DFT results

compound & space group & case & observed & functional & remark & result \\
\hline
tetragonal Sr$_2$CrTaO$_6$ & P4/mbm & spins alternating (100) planes & - & r2SCAN & - & volumetric mass density 6.809 g/cm³; mean NN distance 2.095 Å \\
trigonal VCrGaC & P3m1 & P3m1 order with 33% unlike pairs & - & r2SCAN & - & volumetric mass density 6.742 g/cm³; mean NN distance 2.143 Å; lattice parameter a 2.896 Å; c lattice constant 25.04 Å \\
Mg3SSe2 & P3m1 & - & - & r2SCAN & - & volumetric mass density 2.918 g/cm³; mean NN distance 2.511 Å; lattice parameter a 4.130 Å; c lattice constant 20.26 Å; average distance from the Mg site to its 4 nearest neighbors 2.531 Å \\
Sr3Ag2Zn2As4 & P-3m1 & - & - & r2SCAN & - & volumetric mass density 5.707 g/cm³; mean NN distance 2.739 Å; lattice parameter a 4.426 Å; c lattice constant 15.59 Å; mean radius of the first coordination shell around the arsenic site 2.593 Å \\
tetragonal HfMn$_2$Sb$_2$ & I4/mmm & - & - & r2SCAN & - & volumetric mass density 8.746 g/cm³; mean NN distance 2.787 Å; lattice parameter a 3.809 Å; c lattice constant 13.92 Å; average distance from the Sb site to its 5 nearest neighbors 2.793 Å \\
rhombohedral Ca$_2$Co$_3$Au & R$\bar{3}$m & - & - & PBEsol & - & volumetric mass density 7.770 g/cm³; mean NN distance 2.683 Å; lattice parameter a 5.010 Å; c lattice constant 13.39 Å; average distance from the Au site to its 12 nearest neighbors 2.810 Å \\
Ba2LaCoO6 & Fm-3m & -1% biaxial strain in the (001) plane & - & r2SCAN & - & volumetric mass density 6.543 g/cm³; mean NN distance 2.114 Å; d$_{min}$(La–first shell) 2.295 Å; longest La bond length in the first coordination shell 2.337 Å; strain perpendicular to the (001) plane 0.560 % \\
vacancy-ordered double perovskite Cs2TeBr6 & Fm-3m & +0.75% uniaxial strain along [001] & - & HSE06 & - & volumetric mass density 4.103 g/cm³; mean NN distance 2.982 Å; d$_{min}$(Br–first shell) 2.703 Å; longest Br bond length in the first coordination shell 2.706 Å \\
orthorhombic Al$_2$B$_2$NAs$_3$ & Amm2 & - & - & r2SCAN & - & volumetric mass density 4.235 g/cm³; mean NN distance 1.992 Å; lattice parameter a 3.448 Å; lattice constant b 7.000 Å; c lattice constant 10.21 Å; mean radius of the first coordination shell around the aluminum site 1.908 Å \\
cubic NaTlMnH$_6$ & F$\bar{4}$3m & - & - & PBEsol & not the ground state & volumetric mass density 4.585 g/cm³; mean NN distance 1.868 Å; lattice parameter a 7.475 Å; average distance from the Tl site to its 12 nearest neighbors 2.653 Å \\
orthorhombic ordered Al$_{0.5}$In$_{0.5}$ & Amm2 & - & - & PBEsol & - & volumetric mass density 5.517 g/cm³; mean NN distance 3.110 Å \\
rhombohedral NaIBr$_2$ & R$\bar{3}$m & - & - & HSE06 & - & volumetric mass density 3.330 g/cm³; mean NN distance 2.787 Å; lattice parameter a 4.657 Å; c lattice constant 24.66 Å; average distance from the Na site to its 6 nearest neighbors 3.034 Å \\
hexagonal SrHgAs & P$\bar{6}$m2 & - & - & r2SCAN & - & volumetric mass density 7.300 g/cm³; mean NN distance 2.951 Å; lattice parameter a 4.658 Å; c lattice constant 4.395 Å; average distance from the Hg site to its 3 nearest neighbors 2.689 Å \\
rhombohedral B$_5$AlN$_4$Sb$_2$ & R3 & - & - & r2SCAN & - & volumetric mass density 4.766 g/cm³; mean NN distance 1.694 Å; lattice parameter a 5.236 Å; c lattice constant 16.75 Å; mean radius of the first coordination shell around the antimony site 2.249 Å \\
tetragonal GdNi$_2$Ge$_2$ & I4/mmm & - & a = 4.063, c = 9.783 Å (CeAl2Ga2 type) & PBEsol & - & volumetric mass density 8.825 g/cm³; mean NN distance 2.489 Å; lattice parameter a 4.032 Å; c lattice constant 9.718 Å; average distance from the Ni site to its 4 nearest neighbors 2.333 Å \\
SSe4TeZn6 & #12 & - & - & r2SCAN & - & volumetric mass density 6.233 g/cm³; mean NN distance 2.566 Å; lattice parameter a 6.547 Å; lattice constant b 11.42 Å; c lattice constant 6.530 Å; lattice angle β of the conventional cell 108.8 deg \\